Simulation summary

We ran DFT-r2SCAN on the (101) face of merwinite (Ca3MgSi2O8) (Ca termination above Ca2O2, from the bulk band edges) and found that its ionization potential is 5.23 eV. We ran DFT-r2SCAN on the (110) surface of CuAl2O4 (space group Fd-3m) (ending in CuAlO2 over O) and found that its work function is 5.12 eV. When orthorhombic Ru2Ge3(010) (Ru termination above RuGe2) is calculated with DFT-r2SCAN, the tensile surface stress averaged over directions is 0.2 N/m. When Cu2Te (space group C2/m) is calculated with r²SCAN+rVV10, the exfoliation energy is 24.3 meV/Å², the exfoliation energy is 61 meV/atom, the layer states at Fermi level is 0.22 per eV per atom, the layer work function is 4.36 eV and the layer thickness between outermost nuclei is 4.33 Å. We ran DFT-r2SCAN on Ba9Ge4O(100) (space group No. 87) (Ge termination above Ba, from the bulk band edges) and found that its electron affinity is 2.40 eV. We ran DFT-r2SCAN on the (112) surface of Rh2CoSb (space group I4/mmm) (ending in Rh2CoSb over Rh2CoSb) and found that its work function is 4.59 eV. We ran DFT-r2SCAN on the (100) surface of NdCr4Al8 (space group I4/mmm) (ending in Al over Al and 4 Cr and, on the other side, ending in NdAl4 over Al) and found that its mean surface energy is 1.46 J/m² and its mean tensile surface stress averaged over directions is 0.9 N/m. We ran r²SCAN with HSE06 band edges on Cl at the O position in GaAlO3 (space group No. 33) (Wyckoff position 4a (0.03, 0.34, 0.06)) (remark: further charges may be stable) and found that its unpaired electrons (charge +1) is 0.00 and its unpaired electrons (charge 0) is 1.